Computed values

Crystal	Case	Functional	Remark	Isotropic HFCC of magnesium-25 [MHz]	²⁵Mg axial hyperfine parameter b (A∥ = a + 2b) [MHz]
rock-salt magnesia	Na_Mg–N_O pair, charge +1, spin 1/2, about Cs symmetry, nucleus: Mg with 6 O at 2.04 to 2.26 Å, 3.01 Å from the atom with the most spin, mean of 2 alike	PBEsol on HSE06 geometries	this charge is never the stable one; the isotropic part lacks core polarization	-2.23	-0.35